SiOCH model surface of methylated a-SiO₂ (2.8 Si-CH₃/nm², 1.4 OH/nm²), reaction O-H* + MoCl5 → O-MoCl4* + HCl at a full inhibitor layer of (dimethylamino)trimethylsilane (bound by SiMe3(NMe2) + H* → SiC3H9* + C2H7N; 0.7 per nm²), at a gas pressure of 10 Pa, in a 1.45 nm² simulation cell by transition-state theory on optB88-vdW//r²SCAN+rVV10 (remark: not checked against measurements; one patch of a glass that a learned potential made; the slab may have a lower form; with estimated vibrations) → log10(net TOF / s⁻¹) at 250 °C, without competing reactions -14.5, log10(net TOF / s⁻¹) at 400 °C, without competing reactions -11.5, log10(net TOF / s⁻¹) at 550 °C, without competing reactions -9.6
(3NH₂ + NH₃)/AlN(0001) with one adsorbate on each top-layer Al, F atom (in C4HF5; bonded to C; F-C 1.39 Å; one of 3 alike) of reacted hexafluorobutadiene (split into C4HF5 (with H from the slab, on N) and F (with no bond to the surface)), adsorbate coverage of 1.00 per nm² by PBEsol ΔSCF on r²SCAN+rVV10 geometries (remark: not checked against measurements; the slab has an unscreened polarization field; other products may be lower) → F 1s core-level shift relative to F bonded to C in gas-phase C₄F₆ (heavy-atom neighbor at 1.31 Å) -4.57 eV
gas-phase dissociative ionization e⁻ + Cu(OH)(dmap) → Cu(OH) + dmap⁺ (rearranged) + 2 e⁻, dmap: 1-dimethylamino-2-propoxo by B2GP-PLYP-D3(BJ)//ωB97X-D3(BJ) (remark: not checked against measurements) → minimum energy thermochemically required for the reaction at 0 K 7.53 eV
reaction Ru(acac)2* + H* → Ru(acac)* + Hacac* on Ru/Si-terminated CsCl-type RuSi(110), Hacac: acetylacetone (enol), acac: acetylacetonate by harmonic transition-state theory on RPBE//rev-vdW-DF2 (remark: the surface itself rearranges; the barrier may be too low, as DFT didn't follow the whole path; DFT didn't follow the whole path) → log10(k_f/s⁻¹) at 200 °C, per site at unit coverages 3.8, log10(k_f/s⁻¹) at 300 °C, per site at unit coverages 5.5, log10(k_f/s⁻¹) at 400 °C, per site at unit coverages 6.7, log10 of the reverse reaction rate per site in s⁻¹ at unit coverages and 300 °C 3.1
the gas-phase reaction Mo(OMe)6 → MoH(OMe)5 + HCHO by ωB97M(2)//PBE0-D3(BJ) (remark: not checked against measurements) → ΔH^‡(298 K), single step 209.9 kJ/mol
electron-impact fragmentation of AlBrI₂ gas into the cation AlI₂⁺ and the atomic anion Br⁻ by B2GP-PLYP-D3(BJ)//ωB97X-D3(BJ) (remark: not checked against measurements) → minimum energy thermochemically required for the reaction at 0 K 7.95 eV
breaking of the B–O bond in the [B(OH)₃-OSiH₃]⁻ cluster model of borosilicate glass by aqueous OH⁻, reactants plus 3 explicit H2O, etchant conc. 1 M, dissociative mechanism by ωB97M-V/SMD//B3LYP-D4 (remark: this method missed its lab check; continuum solvation is poor at so high a charge) → reactant complex (RC) electronic energy relative to infinitely separated reactants -39.6 kJ/mol, electronic energy of the first transition state relative to the separated reactants (B-O breaks) -6.4 kJ/mol, electronic energy of the intermediate relative to the separated reactants (with the bond broken and nothing in its place) -37.2 kJ/mol, electronic energy of the second transition state (formation of the B–O bond) with respect to the isolated reactants -3.5 kJ/mol, product complex (PC) electronic energy relative to infinitely separated reactants -63.4 kJ/mol
interstitial O₂ in a-InGaZnO with In:Ga:Zn = 2:1:2, site-averaged next to voids, Fermi level at E_c, reference state: gaseous O₂ by HISS (remark: a learned potential made the glass; not checked against measurements, and a related check on crystals missed; without dispersion) → E^f (q = 0) 1.13 eV, E^f (q = -1) 0.11 eV, E^f (q = -2) -0.57 eV
InGaZnO₄ quenched into the amorphous state at 270 K ps⁻¹, O atom (bonded to 3 In and 1 Zn; 2.85 Å from the defect) at interstitial H (charge +1; as a hydroxyl; nearest metals In at 2.4 Å, In at 2.6 Å, Zn at 2.8 Å, Zn at 2.8 Å and Ga at 2.8 Å) by HSE06 on r²SCAN geometries (remark: such values missed their lab check; a learned potential made the glass) → C_Q (e²qQ/h) of ¹⁷O 4.17 MHz
gas-phase reaction BiH3 → BiH + H2 by r²SCAN-D4//PBE0-D3(BJ) (remark: not checked against measurements; the products need a change of spin) → ΔH^‡(298 K), single step 104.0 kJ/mol
amorphous Ga2O3, O atom (bonded to 4 Ga at 1.84 to 2.25 Å), defect-free, quenched sample 2 by r²SCAN with semicore states (remark: such values missed their lab check; a learned potential made the glass) → C_Q (e²qQ/h) of ¹⁷O 4.40 MHz
a shorted capacitor of tetragonal (P4mm) BaTiO3 (001) between Pd(001) electrodes, 17 cation planes thick, ending in BaO, fcc Pd strained to fit the film, abrupt single-domain model by PBEsol with a finer k-mesh on r²SCAN+rVV10 geometries (remark: the same calculation in r2SCAN+rVV10 missed its lab check; includes any change in the interface's bonding) → ΔΦ_B for electrons (P away from electrode − P toward electrode) 0.26 eV
the gas-phase dissociative ionization e⁻ + Fe(NO) → Fe + NO⁺ + 2 e⁻ by ωB97M-V//ωB97X-D3(BJ) (remark: not checked against measurements; a ground state's spin is unsure; spin-contaminated) → minimum energy thermochemically required for the reaction at 0 K 10.14 eV
single Ru adatom on the W(110) surface whose outermost layer is one-quarter Zn by r²SCAN+rVV10 (remark: not checked against measurements; the added element's arrangement is assumed) → adatom migration barrier for hopping in the most favorable direction 1.497 eV
[Sr(HPO₄)(H₂O)₇] in water, square antiprismatic, singlet, ligand bound by 1 phosphoryl O, protonated at phosphoryl O; ligand, in any protonation state: phosphate by ωB97M-V/SMD//B3LYP-D4 with no outer waters → partial charge on Sr from IAO population analysis 1.79 e, IAO charge on the HPO₄ ligand -1.67 e, mean IAO partial charge on the H₂O ligands -0.02 e, most positive H atomic charge (IAO) 0.425 e
the reaction CH3CH(CH3)NC(CH3)O* → CH3C(CH3)NC(CH3)O* + H* on Cu(111) by harmonic transition-state theory on r²SCAN+rVV10//rev-vdW-DF2 (remark: the same calculation in rev-vdW-DF2 missed its lab check on barriers) → 200 °C forward rate constant, log10(k/s⁻¹) 0.2, 300 °C forward rate constant, log10(k/s⁻¹) 2.5, 400 °C forward rate constant, log10(k/s⁻¹) 4.1, log10 of the reverse reaction rate per site in s⁻¹ at unit coverages and 300 °C 8.5
wurtzite AlN with Zn on 16.7% of the cation sites and Ta on 8.33% of the cation sites, stress-free, one quasi-random Al36Zn8Ta4N48 cell, lowest unconstrained path found for polarization reversal in 48 formula units by r²SCAN+rVV10 (remark: not checked against measurements) → polarisation switching barrier 82.4 meV per formula unit
a-In-Ga-O (cation ratio In:Ga = 1:1), O atom (bonded to 3 Ga at 1.80 to 1.99 Å), no defects, quench #1 by HSE06 on r²SCAN geometries (remark: such values missed their lab check; a learned potential made the glass) → C_Q (e²qQ/h) of ¹⁷O 5.38 MHz
the reactant complex of the gas-phase abstraction Rh(Me-amd)(CO)2 + OH → Rh(CH3NC(CH3)NCH2)(CO)2 + H2O, doublet; Me-amd: N,N'-dimethylacetamidinate by ωB97M-V//ωB97X-D3(BJ) (remark: not checked against measurements) → enthalpy minus the summed enthalpies of the isolated reactants, all at 298 K -112.7 kJ/mol
substitutional Hf on the Mo site with an adjacent H adatom in freestanding single-layer 2H-MoS₂ by rev-vdW-DF2 (remark: the same atoms are lower as another defect; not checked against measurements) → formation energy when neutral (from hcp Hf, H2 gas and bcc Mo) 0.10 eV
one Sn atom on free-standing monolayer 1H-WSe2 with two Se vacancies, one in each face and as close as they can be, where it lands by r²SCAN+rVV10 (remark: this method missed its lab check) → absolute out-of-plane displacement from the sheet mid-plane 2.43 Å
SiH₂I₂ + Si₂H₆ → SiH₃SiH₂I + SiH₃I (silylation, gas phase) by PW6B95-D3(BJ)//ωB97X-D3(BJ) (remark: not checked against measurements) → enthalpic barrier at 298 K from infinitely separated reactants along the singlet reaction path 191.6 kJ/mol
non-crystalline In₂O₃, In atom (bonded to 5 O; 2.60 Å from the defect) at interstitial H (charge -1; as H on metal; nearest metals In at 2.0 Å, In at 2.0 Å, In at 2.6 Å, In at 2.8 Å and In at 3.4 Å) by r²SCAN (remark: such values missed their lab check, which had only other elements; a learned potential made the glass; usually not the lowest form at this charge) → indium-115 quadrupolar coupling C_Q 77 MHz, quadrupole asymmetry parameter η 0.52
the gas-phase reaction HN(CH3)2 → CH3NHCH2 + H by CCSD(T)//PBE0-D3(BJ) (remark: not checked against measurements) → ΔH_r(T = 298 K) 386.3 kJ/mol